Formula & Symmetry & System & Method & Remark & Result \\
\hline
nickel monoaluminide (NiAl) & #221 & Mo atom occupying an Al lattice site & r²SCAN & - & defect relaxation volume (216-site supercell) 4.8 Å^3; distance from the point-defect atom to the closest nickel atom 2.49 angstrom; Bader charge of the Mo defect atom 0.46 e \\
α-alumina & - & O interstitial, lowest-energy configuration for each charge state & r²SCAN & not checked against measurements & defect relaxation volume in charge state +1 at E$_{F}$ = E$_{VBM}$ 10.1 Å^3; ΔV$_{rel}$ (q = +1, E$_{F}$ = E$_{C}$) 18.0 Å^3 \\